Calculated properties

When orthorhombic perovskite bismuth indate [Pna21, No. 33] (+0.5% biaxial strain in the (010) plane) is calculated with DFT-HSE06 (remark: doubtful: two programs disagree under PBEsol), the largest Bi–ligand distance in the first coordination shell is 2.968 Å.
We ran DFT-r2SCAN on La3SbBiAs [C2/c] (at 1.5 GPa) and found that its largest Bi–ligand distance in the first coordination shell is 3.323 Å and its relative volume change is -2.487 %.
We ran DFT-r2SCAN on Cd2Sn2As2BiSb [C2, No. 5] (-1.2% uniaxial strain along [100]) and found that its largest Bi–ligand distance in the first coordination shell is 2.892 Å and its mean ε_trans is 0.406 %.
When Bi4SOSe2Cl4 [Cm, No. 8] (+4.5% uniaxial strain along [001]) is calculated with r2SCAN+D3(BJ), the largest Bi–ligand distance in the first coordination shell is 3.222 Å and the mean ε_trans is -1.069 %.
When Bi4O7 [P-1, No. 2] (-3% biaxial strain in the (100) plane) is calculated with DFT-r2SCAN, the largest Bi–ligand distance in the first coordination shell is 2.727 Å and the (100) out-of-plane strain is 2.154 %.